Calculated properties

Formula & System & Method & Remark & Gibbs energy barrier at 25 °C (largest rise from the reactants or any minimum reached first) [kJ/mol] & Log10 of the Eyring rate per bond in s⁻¹ (25 °C, 1 mol/L of etchant) \\
\hline
the aqueous cleavage of the Si-O bond of Si(OSiH3)(CH3)2-OSiH3 (a cluster model of a low-k organosilicate) by OH⁻ & 3 further explicit waters, etchant at 1 mol/L, associative path & r2SCAN-D4/SMD//B3LYP-D4 & this method missed its lab check & 62.5 & 1.9 \\